At the hybrid DFT (HSE06) level, Ca2AlNbO6 (space group No. 148) shows a calculated min. direct gap of 5.16 eV.

At the HSE06+D3 level, Bi3TeBr7 (space group No. 143) shows an enthalpy of formation of -0.68 eV per atom.